Simulation summary

crystal; symmetry; system; functional; remark; result
rutile MgF2; -; interstitial oxygen (O_i); DD-RSH-CAM; "a lower state may be missing; this method missed its lab check on levels"; emission FWHM at 300 K for hole capture in charge state -1 1.29 eV
ordered In0.125Al0.875N; Cm, no. 8; substitutional arsenic impurity at the nitrogen site (As_N), chemically ordered alloy, 2a site, 4 Al neighbors, mean bond length 1.94 Å; DFT-HSE06; -; full width at half maximum of the emission band at 300 K for electron capture at charge +1 0.56 eV
ordered Hf0.5Zr0.5O2; Cmmm, no. 65; substitutional titanium impurity at the hafnium site (Ti_Hf); DFT-HSE06; this method missed its lab check on levels; emission FWHM at 300 K for hole capture in charge state -1 0.74 eV
3C-SiC; -; substitutional molybdenum impurity at the carbon site (Mo_C); DFT-HSE06; -; emission FWHM at 300 K for hole capture in charge state +1 0.40 eV
InP; -; substitutional oxygen impurity at the phosphorus site (O_P); DFT-HSE06; "not converged with the cell's size; this method missed its lab check on levels"; emission FWHM at 300 K for hole capture in charge state 0 0.22 eV
cristobalite-like GeSe2; I-42d; interstitial P; DFT-HSE06; "a lower state may be missing; this method missed its lab check on levels"; full width at half maximum of the emission band at 300 K for electron capture at charge 0 0.45 eV
ordered Sc0.125Al0.875N; Cm, no. 8; substitutional silver impurity at the scandium site (Ag_Sc), ordered alloy; DD-RSH-CAM; -; full width at half maximum of the emission band at 300 K for electron capture at charge -1 0.54 eV
wurtzite GaN; P63mc; Ag on Ga's site; DD-RSH-CAM; -; full width at half maximum of the emission band at 300 K for electron capture at charge 0 0.41 eV